First-principles data

- MnGaB [Cmmm]: DFT-r2SCAN occupation n_3d per Mn atom 5.8, occupied Mn 3d band center relative to the Fermi level -2.66 eV, occupation n_4s per Ga atom 1.1, occupied Ga 4s band center relative to the Fermi level -6.58 eV, occupation n_4p per Ga atom 2.1, occupied Ga 4p band center relative to the Fermi level -3.63 eV
- MgRuZn3 [P2/m]: DFT-r2SCAN occupation n_4d per Ru atom 8.1, occupied Ru 4d band center relative to the Fermi level -2.07 eV, occupation n_3d per Zn atom 10, occupied Zn 3d band center relative to the Fermi level -7.62 eV
- Sc6C2PSe3 [C2/m]: DFT-r2SCAN occupation n_3d per Sc atom 1.8, occupied Sc 3d band center relative to the Fermi level -3.24 eV, occupation n_2p per C atom 3.6, occupied C 2p band center relative to the Fermi level -2.32 eV, occupation n_3p per P atom 4.1, occupied P 3p band center relative to the Fermi level -3.30 eV
- Co3TeO8 [P1]: r²SCAN+U occupation n_3d per Co atom 7.1, centre of gravity of the occupied Co 3d states with respect to the top of the valence band -3.09 eV, occupation n_5s per Te atom 0.7, centre of gravity of the occupied Te 5s states with respect to the top of the valence band -10.65 eV, occupation n_5p per Te atom 1.2, centre of gravity of the occupied Te 5p states with respect to the top of the valence band -6.66 eV
- Sr3RhIn3Sn2 [P-62m]: DFT-r2SCAN occupation n_5s per Sn atom 1.5, occupied Sn 5s band center relative to the Fermi level -7.04 eV, occupation n_5p per Sn atom 3.4, occupied Sn 5p band center relative to the Fermi level -1.67 eV
- Zr2CoCu [Amm2]: DFT-r2SCAN occupation n_4d per Zr atom 3.2, occupied Zr 4d band center relative to the Fermi level -2.06 eV, occupation n_3d per Co atom 7.8, occupied Co 3d band center relative to the Fermi level -2.07 eV, occupation n_3d per Cu atom 9.6, occupied Cu 3d band center relative to the Fermi level -3.86 eV
- Ag2HgSnSeS3 [Cm]: r²SCAN+rVV10 occupation n_4d per Ag atom 9.8, centre of gravity of the occupied Ag 4d states with respect to the top of the valence band -3.27 eV, occupation n_5d per Hg atom 10, centre of gravity of the occupied Hg 5d states with respect to the top of the valence band -6.85 eV, occupation n_5s per Sn atom 1.2, centre of gravity of the occupied Sn 5s states with respect to the top of the valence band -8.83 eV
- C4H3N3O4Zn [Pca21]: r²SCAN+rVV10 occupation n_3d per Zn atom 9.9, centre of gravity of the occupied Zn 3d states with respect to the top of the valence band -4.37 eV, occupation n_2p per C atom 2.3, centre of gravity of the occupied C 2p states with respect to the top of the valence band -4.89 eV, occupation n_2p per O atom 4.6, centre of gravity of the occupied O 2p states with respect to the top of the valence band -3.36 eV